{"formula": "Ru-Ir-Ga compound RuIr5Ga4", "sg": "P4/mmm", "case": "(101) slab, t_film = 11.2 Å", "xc": "GGA-PBEsol", "work function [eV]": 4.59}